Simulation summary

HISS predicts that a-Ga-Zn-O (Ga:Zn = 1:2) containing an O_i defect (at a site where it rests at charge 0 as a peroxide ion, with O bonded to Ga at 1.89 Å, Zn at 1.98 Å, and O bonded to Zn at 1.96 Å, Zn at 1.98 Å) (remark: a learned potential made the glass; not checked against measurements, and a related check on crystals missed; a single hole may be bound too weakly; one site in one model; includes a lasting rearrangement of the glass; a lower form of another sort isn't counted) has a (1-/2-) charge transition level below the CBM of 2.32 eV and a (1-/2-) charge transition level above the VBM of 1.50 eV.